Computed values

With r²SCAN, we obtain for an O atom (bonded to 2 Ga and 1 Zn; 3.94 Å from the defect) at interstitial H (charge -1; as a hydroxyl; nearest metals Ga at 2.4 Å, In at 2.5 Å, In at 2.7 Å, In at 2.9 Å and In at 3.1 Å) in InGaZnO4 (amorphous) (remark: not checked against measurements; a learned potential made the glass; metals trap two of the electrons, and in HSE06 such forms are almost never as stable as charge +1; includes a lasting rearrangement of the glass; without the cell's charged background, about 0.2 eV higher per unit of positive charge; with the core hole its sign may differ) an initial-state O 1s binding-energy shift (relative to its element's mean in the defect-free film) of -0.04 eV and an initial-state O 1s binding-energy shift (relative to the same atom without the defect) of -0.15 eV.
With HISS, we obtain for a regular C-C bond with added F near the interface of SiO2 on the polar faces of 4H-SiC (model 4) (d = 1.1 Å into 4H-SiC, interface 1: SiO2/Si-face 4H-SiC(0001)) (remark: one site in one model; the passivant doesn't stay bonded at the defect; not checked against measurements) a passivation reaction energy (negative if exothermic) exchanging atoms with F2 molecules (Fermi level at mid-gap of 4H-SiC) of -1.92 eV and a passivation reaction energy (negative if exothermic) from HF, releasing 1/2 H2 (Fermi level at mid-gap of 4H-SiC) of 1.12 eV.
With PBEsol on r²SCAN+rVV10 geometries, we obtain for the short-circuited Mo(110)/Pca2_1-Hf0.5Zr0.5O2(001)/Mo(110) heterostructure (8 cation planes thick, ordered alloy, bcc Mo strained to fit the film, abrupt single-domain model, polarization counted from cubic fluorite, with 1 O added for each outermost cation at its top interface, polarized away from the top interface) (remark: not checked against measurements) a shift of the top interface's electron barrier from the stoichiometric interface's of 0.24 eV.
With DD-PBE0 on r²SCAN geometries, we obtain for a single interstitial Mo atom in a-La2O3 (charge state q = +3, electron chemical potential at midgap, average over the cells' most stable sites) (remark: not checked against measurements; a learned potential made the glass; the glass settled further in some cells; this method may prefer other sites) a solution energy (against a free Mo atom) of -5.54 eV.
Calculations on V_O + Cl near the interface of a-SiO2 on a-InGaZnO4 (model 2) (at a depth of 1.7 Å in amorphous SiO2 from interface 1) with r²SCAN (remark: one site in one model; shallow levels aren't counted; a nearby site is lower; a lower state of another sort isn't counted) yield a stable charge across the gap of amorphous InGaZnO4 of 1 e.
Calculations on Rh2Si (Pnma) (stoichiometric crystal) with PBEsol + transition-state theory with r²SCAN vibrations (remark: the same calculation in r2SCAN missed its lab check on diffusion in compounds; a lower path may exist) yield a Arrhenius activation energy at 300 °C of the net-transport (not tracer) diffusivity of Si (along b) of 4.33 eV, a log10 of the net-transport (not tracer) diffusivity of Si in cm²/s at 100 °C (along b) of -58.0, a log10 of the net-transport (not tracer) diffusivity of Si in cm²/s at 300 °C (along b) of -37.7 and a log10 of the net-transport (not tracer) diffusivity of Si in cm²/s at 400 °C (along b) of -32.0.
With optB88-vdW//r²SCAN+rVV10, we obtain for the reaction Zr(NMe2)4 → C8H23N4Zr* + H* (by C-H scission, with the H going to the surface's N; Zr(NMe2)4 = tetrakis(dimethylamido)zirconium) on bare TiN(100) (1.16 nm² cell) (remark: r2SCAN+rVV10 missed its lab check on barriers) an activation barrier (from the adsorbed state) of 1.42 eV and a transition-state energy (relative to the separated reactants) of -1.54 eV.
Calculations on an In atom (neighbours O at 2.07, 2.12, 2.15, 2.30 and 2.34 Å; H at 2.05 Å; nearest metal Zn at 3.04 Å; 2.05 Å from the defect) at an O vacancy holding one H (charge 0; as H on metal; the missing O was bonded to 1 In, 1 Ga and 2 Zn; nearest metals Zn at 1.7 Å, Zn at 1.9 Å, Ga at 2.2 Å, In at 2.3 Å and Zn at 2.8 Å) in a-In–Ga–Zn–O with cation ratio In:Ga:Zn = 1:3:6 with r²SCAN (remark: a learned potential made the glass; it may ionize in a larger cell; this form is never the stable one in HSE06) yield a net s spin on the atom (in its PAW sphere) of 0.005 electrons, a net p spin on the atom (in its PAW sphere) of 0.005 electrons and a net d spin on the atom (in its PAW sphere) of 0.004 electrons.